First-principles data

1. bare Pd(111), surface Pd atom (bonded to 9 Pd, and to O of the adsorbate; 0.1 Å above the adsorbate-free surface's top heavy atom) beside intact adsorbed HCOOH, coverage 0.95 per nm²: r2SCAN+rVV10 shortest bond length Pd-Pd 2.77 Å, longest bond length Pd-Pd 2.81 Å, bond length Pd-O (to the adsorbate) 2.20 Å